Computed values

According to HISS, an ultrathin sheet of PH4Br (P4/nmm) (1L) has a computed direct band gap of 5.977 eV and a mh* (harmonic average over directions) of 1.515 m₀. According to PBEsol, a (11-20) slab of BaMgAsH (P3m1) (6.8 Å thin film) has an electron affinity of 2.90 eV. Experimentally, Nb3S4 (P63/m) has a band gap of 0 eV (a metal, no gap). At the rVV10 level, Nb3S4 (P-3m1) shows a computed energy gap of 0.00 eV. At the HSEsol level, the (001) surface of ScPtIn2 (Cmcm) (15.1 Å film) (remark: doubtful: it includes the strain energy of another functional's geometry) shows a surface energy σ of 1.48 J/m^2.